DFT results

Formula & Symmetry & Method & Remark & Result \\
\hline
LiAuAsCl & Pmmn & PBE+D4 & doubtful: it includes the strain energy of another functional's geometry & enthalpy of formation -0.71 eV/atom \\
MnTa2O7 & Cm & PBE+U & - & atomic volume 13.4 Å3/atom \\
Mg$_2$Pb$_2$Li$_2$O$_5$ & P$\bar{3}$m1 & HSE06@PBE & - & calculated bandgap 1.00 eV \\
AlCuAsBr & I2$_1$2$_1$2$_1$ & PBE & - & softest optical mode frequency at q = 0 (negative if unstable) 15.10 1/cm \\